Task: estimate the HSE06 hybrid DFT result for cadmium on a lattice site (Cd$_{\mathrm{C}}$) in carbon [No. 227] (total magnetic moment 3 μB for q = +1 and 2 μB for q = 0).
Answer: charge-state transition level (+/0) referenced to the VBM 1.60 eV and charge-state transition level (+/0) under the CBM 3.70 eV

Task: estimate the r2SCAN meta-GGA result for the calcium-beryllium pair (Ca$_{\mathrm{Ga}}$–Be$_{\mathrm{Ga}}$) in wurtzite gallium mononitride [No. 186] (total magnetic moment 0 μB for q = 0 and 1 μB for q = -1) (remark: this method missed its lab check).
Answer: charge-state transition level (0/-) referenced to the VBM 0.09 eV and charge-state transition level (0/-) under the CBM 2.28 eV

Q: What does HSE06 hybrid DFT give for Si substitutional at the S site of freestanding single-layer GaS (remark: such values missed their lab check)?
A: The charge-state transition level (+/0) referenced to the VBM is 0.28 eV, the charge-state transition level (+/0) under the CBM is 2.96 eV, the ε(+1/0) vs. vacuum is -6.50 eV, the charge-state transition level (0/-) referenced to the VBM is 2.23 eV, the charge-state transition level (0/-) under the CBM is 1.00 eV and the ε(0/-1) vs. vacuum is -4.54 eV.

Q: What does r²SCAN+rVV10 give for Nb on Mo's site beside O on Te's site in free-standing monolayer 2H-MoTe$_{2}$ (remark: such values missed their lab check)?
A: The charge-state transition level (0/-) referenced to the VBM is 0.45 eV, the charge-state transition level (0/-) under the CBM is 0.73 eV and the ε(0/-1) vs. vacuum is -4.63 eV.

Q: What does HSE06 hybrid DFT give for the lanthanum-lanthanum pair (La$_{\mathrm{Hf}}$–La$_{\mathrm{Hf}}$) in polar orthorhombic hafnium dioxide [No. 29] (ground-state structure at each charge state q) (remark: the pair may not be bound; its two charges lie on unlike sites or axes; not checked against measurements)?
A: The charge-state transition level (0/2-) referenced to the VBM is 1.03 eV, the shift per unit pressure of the (0/-2) defect level measured from the valence band edge, E$_{T}$ − E$_{V}$ is 7 meV/GPa and the pressure coefficient of E$_{C}$ − ε(0/-2) is 2 meV/GPa.

Q: What does DD-RSH-CAM give for carbon in an interstitial position (C$_{\mathrm{i}}$) in Bi$_{3}$SbTe$_{6}$ [No. 166] (alloy with an ordered atomic arrangement) (remark: a lower state may be missing; spin-orbit coupling matters here, and is left out; a charge may not be stable; this method missed its lab check)?
A: The charge-state transition level (4+/+) referenced to the VBM is 0.07 eV and the charge-state transition level (4+/+) under the CBM is 0.49 eV.

Q: What does r2SCAN meta-GGA give for the vacancy-boron pair (V$_{\mathrm{Be}}$–B$_{\mathrm{Be}}$) in wurtzite beryllium monoxide (ground-state structure at each charge state q) (remark: not checked against measurements)?
A: The charge-state transition level (0/-) referenced to the VBM is 1.31 eV, the shift per unit pressure of the (0/-1) defect level measured from the valence band edge, E$_{T}$ − E$_{V}$ is 8 meV/GPa and the pressure coefficient of E$_{C}$ − ε(0/-1) is 41 meV/GPa.

Q: What does G0W0@r²SCAN + r²SCAN relaxation energies give for substitutional niobium on the aluminum site (Nb$_{\mathrm{Al}}$) in ordered In$_{0.25}$Al$_{0.75}$As [No. 215] (alloy with an ordered atomic arrangement) (remark: less sure for a partly filled d or f shell; a charge may not be stable; not converged with the cell's size; not checked against measurements)?
A: The charge-state transition level (2+/+) referenced to the VBM is 0.38 eV.

Task: estimate the r²SCAN with HSE06 band edges result for Au on In's site in wurtzite InN [P63mc] (remark: an unsure finite-size correction; spin-orbit coupling matters here, and is left out; less sure for a partly filled d or f shell; this method missed its lab check).
Answer: charge-state transition level (2+/+) referenced to the VBM 0.40 eV and charge-state transition level (2+/+) under the CBM 0.28 eV

Task: estimate the HISS result for substitutional bismuth on the zinc site (Bi$_{\mathrm{Zn}}$) in wurtzite zinc monoxide [No. 186] (total magnetic moment 0 μB for q = +3 and 1 μB for q = +2) (remark: this method missed its lab check).
Answer: charge-state transition level (3+/2+) referenced to the VBM 0.65 eV and charge-state transition level (3+/2+) under the CBM 2.81 eV

Task: estimate the DD-r²SCAN result for the titanium-magnesium pair (Ti$_{\mathrm{Si}}$–Mg$_{\mathrm{Si}}$) in 4H-carborundum [No. 186] (both defects at cubic (k) sites of the Si sublattice, net magnetic moment 1 μB when the charge is -1 and 0 μB when it is -2).
Answer: charge-state transition level (-/2-) referenced to the VBM 1.27 eV and charge-state transition level (-/2-) under the CBM 2.24 eV

Task: estimate the G0W0@r²SCAN + r²SCAN relaxation energies result for gold in an interstitial position (Au$_{\mathrm{i}}$) in hafnon (hafnium(IV) silicate) (remark: a lower state may be missing; spin-orbit coupling matters here, and is left out; less sure for a partly filled d or f shell; the carriers may be the host's own; the host's gap may be too narrow; not converged with the cell's size; not checked against measurements).
Answer: charge-state transition level (2+/+) referenced to the VBM 1.85 eV and charge-state transition level (+/-) referenced to the VBM 4.79 eV